Simulation summary

scandium tungsten oxide (Sc2W3O12) (Pbcn) by r2SCAN => self-trapping energy EST for electrons 0.54 eV, depth of the electron polaron state below the conduction band minimum 1.82 eV, energy level below the CBM of an electron self-trapped on W 1.82 eV
Ca3PoO6 (R-3) by r2SCAN => self-trapping energy EST for electrons 0.57 eV, depth of the electron polaron state below the conduction band minimum 1.58 eV, electron self-trapping energy at a metal or metalloid site 0.57 eV